First-principles data

Compound, Case, Method, Remark, Result
amorphous InGaZnO4 (cooled at 3 K/ps), "O atom (bonded to 2 In and 2 Zn; 3.89 Å from the defect) at interstitial H (charge +1; as a hydroxyl; nearest metals Ga at 2.3 Å, In at 2.5 Å, In at 2.8 Å, In at 3.1 Å and Zn at 3.2 Å)", HSE06 on r2SCAN geometries, "such values missed their lab check; a learned potential made the glass; the sign means little, as η is near 1", ¹⁷O C_Q 2.03 MHz
In₂O₃ in the amorphous phase, "O atom (bonded to 4 In; 2.45 Å from the defect) at an O vacancy holding one H (charge +1; as H on metal; the missing O was bonded to 4 In; nearest metals In at 2.0 Å, In at 2.1 Å, In at 2.4 Å, In at 2.4 Å and In at 3.7 Å)", HSE06 on r2SCAN geometries, such values missed their lab check; a learned potential made the glass, ¹⁷O C_Q -2.18 MHz
amorphous In-Ga-Zn oxide (In:Ga:Zn = 1:2:1), "O atom (bonded to 3 Ga; to 3 Ga and 1 Zn without the defect; 3.93 Å from the defect) at an O vacancy holding one H (charge -1; as H on metal; the missing O was bonded to 3 Ga; nearest metals Ga at 1.4 Å, Zn at 2.0 Å, Ga at 2.3 Å, Zn at 3.0 Å and Ga at 3.2 Å)", r2SCAN, "such values missed their lab check; a learned potential made the glass; metals trap two of the electrons, and in HSE06 such forms are almost never as stable as charge +1", ¹⁷O C_Q 3.95 MHz; asymmetry parameter η of the electric field gradient tensor 0.83
amorphous 3:1:1 indium-gallium-zinc oxide, "O atom (bonded to 4 In at 2.12 to 2.25 Å), quenched sample no. 3, free of defects", r2SCAN with semicore states, such values missed their lab check; a learned potential made the glass, ¹⁷O C_Q -1.91 MHz